First-principles data

formula & symmetry & system & theory & remark & result \\
\hline
HfRh$_2$Co & P4/mmm, #123 & neutral Rh-on-Hf antisite defect (RhHf), 32-atom cell & r²SCAN+rVV10 & - & N(E) within ~0.4 eV of E$_F$ 0.656 states/eV per atom; spin polarization near E$_F$ -34.59 %; total spin moment m$_s$ of the cell 21.84 μB; maximum local spin moment 2.158 μB \\
TiTaCo2Al4 & P4mm & neutral Co-on-Al antisite (next to 4 Co and 4 Ta), 32-atom cell & r²SCAN+rVV10 & - & N(E) within ~0.4 eV of E$_F$ 0.637 states/eV per atom; spin polarization near E$_F$ 8.31 %; total spin moment m$_s$ of the cell 4.267 μB; maximum local spin moment 1.671 μB \\
Ba$_2$Sr$_3$Ca$_4$ & C2/m, #12 & neutral native Ba interstitial (Ba$_{i}$), 36-atom cell & optPBE-vdW & - & N(E) within ~0.4 eV of E$_F$ 1.461 states/eV per atom \\
Zr$_2$Ir$_3$PtSi$_4$ & C222, #21 & substitutional Hf impurity at the Zr site (HfZr), 1 in 6 & HSE12s & - & N(E) within ~0.4 eV of E$_F$ 0.274 states/eV per atom \\
A15 Ti3Ir & Pm-3n & Mg substituting for Ir, 1 in 8 & HSE06 hybrid DFT & - & N(E) within ~0.4 eV of E$_F$ 0.896 states/eV per atom \\
Ba$_4$PdZn$_3$ & Pmm2, #25 & substitutional Hg impurity at the Zn site (HgZn) (site 3 of 3), 1 in 12 & AM05 & - & N(E) within ~0.4 eV of E$_F$ 0.729 states/eV per atom \\
Zr$_2$AgZn$_6$ & P6/mmm, #191 & neutral Zr vacancy defect (VZr), 27-atom cell & TPSS & - & N(E) within ~0.4 eV of E$_F$ 0.548 states/eV per atom \\
MgZr$_6$Sn & P$\bar{6}$m2, #187 & substitutional Hf impurity at the Zr site (HfZr) (site 1 of 2), 1 in 18 & r2SCAN meta-GGA & - & N(E) within ~0.4 eV of E$_F$ 0.840 states/eV per atom \\
Mn$_3$Cr$_5$Co & Imm2, #44 & - & r2SCAN meta-GGA & doubtful & N(E) within ~0.4 eV of E$_F$ 0.722 states/eV per atom; spin polarization near E$_F$ -6.66 %; maximum local spin moment 3.413 μB \\
Sr$_2$Fe$_3$O$_3$S$_2$ & Pbam, #55 & substitutional N impurity at the S site (NS), 1 in 8 & HSE06 hybrid DFT & - & N(E) within ~0.4 eV of E$_F$ 0.000 states/eV per atom; total spin moment m$_s$ of the cell 49 μB; maximum local spin moment 3.701 μB \\
CsCl-type PdCu & - & substitutional Ta impurity at the Pd site (TaPd), 1 in 16 & r²SCAN+D3(BJ) & doubtful: the average over energy may be far from the value at the Fermi level itself, and can even change the other way & N(E) within ~0.4 eV of E$_F$ 0.405 states/eV per atom \\
Ti$_5$Ta$_5$Si$_6$ & Amm2, #38 & neutral Ti vacancy defect (VTi) (8-fold site), 32-atom cell & GGA-PBEsol & - & N(E) within ~0.4 eV of E$_F$ 0.723 states/eV per atom \\